Simulation summary

1. MgSSe₂Zn₂ in Cm, #8: WC theoretical energy band gap 1.72 eV
2. K2NiF4-type rubidium tetrafluorozincate: QSGW theoretical energy band gap 10.21 eV
3. AlTa in P2₁3, #198: r2SCAN theoretical energy band gap 0.00 eV [experiment: AlTa (phase not stated): band gap 0 eV (metallic, no gap)]
4. AcF₆Ga in R3̄m, #166, at 8 GPa: r²SCAN0 theoretical energy band gap 10.43 eV